ScIn2CrO6 in R3 by r2SCAN+U and HSE06 → static dielectric constant κ 13.9